Simulation summary

hybrid DFT (HSE06) predicts that Bi6O8S (R-3) has a calculated direct gap E_g^dir of 3.22 eV, a calculated band-gap energy (incl. SOC) of 2.70 eV and a mass density of 8.11 g/cm^3.